First-principles data

| formula | space group | functional | surface energy [J/m2] |
|---|---|---|---|
| (10-12) ZrTi<sub>2</sub> surface | P6/mmm, no. 191 | r2SCAN+rVV10 | 2.3 |